Computed values

- hexagonal BN, Al dopant on a B site next to an Al dopant on a B site, at the measured lattice, charge +1, spin 1/2, about C2 symmetry, nucleus: B with 3 N at 1.42 to 1.47 Å, 2.88 Å from the atom with the most spin, mean of 2 alike: HSE (remark: in a test radical the isotropic part was over 25% off the all-electron value) isotropic ¹¹B hyperfine coupling constant -4.20 MHz, A<sub>dip</sub>(¹¹B) (A∥ = A<sub>iso</sub> + 2A_dip) 0.65 MHz